First-principles data

formula; symmetry; method; remark; result
Pd2BaP2; P4/mmm, No. 123; r2SCAN; -; "frequency of the highest phonon mode 351 cm^-1; mean phonon frequency 158 cm^-1; Debye temperature from the mean phonon frequency 302 K; maximum phonon gap 14 cm^-1; zero-point vibrational energy (ZPVE) 29.3 meV per atom; specific isochoric heat capacity cv at T = 298 K 0.284 J/g·K"
KAs4O6Br; P6/mmm; r2SCAN+rVV10; -; "frequency of the highest phonon mode 811 cm^-1; mean phonon frequency 313 cm^-1; Debye temperature from the mean phonon frequency 601 K; maximum phonon gap 202 cm^-1; zero-point vibrational energy (ZPVE) 58.2 meV per atom; specific isochoric heat capacity cv at T = 298 K 0.461 J/g·K"
ordered Hg0.25Zn0.75S; Pmn21, No. 31; r2SCAN; -; "frequency of the highest phonon mode 340 cm^-1; frequency of the uppermost LO branch as q → 0 340 cm^-1; mean phonon frequency 196 cm^-1; Debye temperature from the mean phonon frequency 376 K; maximum phonon gap 58 cm^-1; zero-point vibrational energy (ZPVE) 36.4 meV per atom"
MgCa2BaSi2O8; P-3, No. 147; r2SCAN; -; "frequency of the highest phonon mode 1079 cm^-1; frequency of the uppermost LO branch as q → 0 1078 cm^-1; mean phonon frequency 408 cm^-1; Debye temperature from the mean phonon frequency 782 K; maximum phonon gap 292 cm^-1; zero-point vibrational energy (ZPVE) 75.8 meV per atom"
MoInSr2O6; P21/c, No. 14; r2SCAN+U; -; "frequency of the highest phonon mode 784 cm^-1; mean phonon frequency 304 cm^-1; Debye temperature from the mean phonon frequency 584 K; maximum phonon gap 78 cm^-1; zero-point vibrational energy (ZPVE) 56.6 meV per atom; specific isochoric heat capacity cv at T = 298 K 0.422 J/g·K"
GaRhFeTi; F-43m, No. 216; r2SCAN; may be too low, without LO-TO splitting; frequency of the highest phonon mode 325 cm^-1
CuAg2AsS4; I-4, No. 82; r2SCAN; -; "frequency of the highest phonon mode 373 cm^-1; frequency of the uppermost LO branch as q → 0 363 cm^-1; mean phonon frequency 177 cm^-1; Debye temperature from the mean phonon frequency 340 K; maximum phonon gap 34 cm^-1; zero-point vibrational energy (ZPVE) 32.9 meV per atom"
BiBa4SbO; I4mm, No. 107; r2SCAN+rVV10; -; "frequency of the highest phonon mode 341 cm^-1; frequency of the uppermost LO branch as q → 0 257 cm^-1; mean phonon frequency 102 cm^-1; Debye temperature from the mean phonon frequency 196 K; maximum phonon gap 46 cm^-1; zero-point vibrational energy (ZPVE) 19.0 meV per atom"
MgTeO4; P21/c, No. 14; r2SCAN; -; "frequency of the highest phonon mode 830 cm^-1; frequency of the uppermost LO branch as q → 0 830 cm^-1; mean phonon frequency 415 cm^-1; Debye temperature from the mean phonon frequency 796 K; maximum phonon gap 0 cm^-1; zero-point vibrational energy (ZPVE) 77.2 meV per atom"
V3GaC2; P63/mmc; r2SCAN; -; "frequency of the highest phonon mode 729 cm^-1; mean phonon frequency 382 cm^-1; Debye temperature from the mean phonon frequency 733 K; maximum phonon gap 218 cm^-1; zero-point vibrational energy (ZPVE) 71.0 meV per atom; specific isochoric heat capacity cv at T = 298 K 0.451 J/g·K"
ordered CuIn0.5Al0.5Se2; I-4, No. 82; r2SCAN; -; "frequency of the highest phonon mode 358 cm^-1; frequency of the uppermost LO branch as q → 0 358 cm^-1; mean phonon frequency 160 cm^-1; Debye temperature from the mean phonon frequency 308 K; maximum phonon gap 103 cm^-1; zero-point vibrational energy (ZPVE) 29.8 meV per atom"
MgBiO3; Pnma, No. 62; r2SCAN; "has imaginary modes; may be too low, without LO-TO splitting"; frequency of the highest phonon mode 542 cm^-1
Al2Ca3P4; C2/c, No. 15; r2SCAN; -; "frequency of the highest phonon mode 456 cm^-1; frequency of the uppermost LO branch as q → 0 456 cm^-1; mean phonon frequency 236 cm^-1; Debye temperature from the mean phonon frequency 453 K; maximum phonon gap 29 cm^-1; zero-point vibrational energy (ZPVE) 43.9 meV per atom"
Ti5Sr4Si4O22; C2/m, No. 12; r2SCAN; -; "frequency of the highest phonon mode 1147 cm^-1; frequency of the uppermost LO branch as q → 0 1146 cm^-1; mean phonon frequency 421 cm^-1; Debye temperature from the mean phonon frequency 807 K; maximum phonon gap 21 cm^-1; zero-point vibrational energy (ZPVE) 78.3 meV per atom"
Mn2CaF6; P42/mnm, No. 136; r2SCAN+U; -; "frequency of the highest phonon mode 493 cm^-1; frequency of the uppermost LO branch as q → 0 493 cm^-1; mean phonon frequency 240 cm^-1; Debye temperature from the mean phonon frequency 461 K; maximum phonon gap 0 cm^-1; zero-point vibrational energy (ZPVE) 44.7 meV per atom"
rock-salt manganese mononitride; -; r2SCAN; -; "frequency of the highest phonon mode 552 cm^-1; mean phonon frequency 321 cm^-1; Debye temperature from the mean phonon frequency 616 K; maximum phonon gap 0 cm^-1; zero-point vibrational energy (ZPVE) 59.7 meV per atom; specific isochoric heat capacity cv at T = 298 K 0.586 J/g·K"